AlYAu2 (space group Fm-3m, No. 225) by OFR2 -> average volume per atom 19.2 Å^3/atom
CuGa4AlTe8 (space group P-42m, No. 111), uniaxial strain ε = +3% along [001] by DFT-PBEsol -> average volume per atom 29.7 Å^3/atom
HfMn2AsP (space group P4/mmm, No. 123) by MACE-MPA-0 (machine-learned potential) (remark: doubtful: it relaxed to a cell whose proportions differ from the given one's by over 8%) -> average volume per atom 14.2 Å^3/atom
CrSBr (chromium thiobromide) (space group Pmmn, No. 59) by r2SCAN+rVV10 -> average volume per atom 22.1 Å^3/atom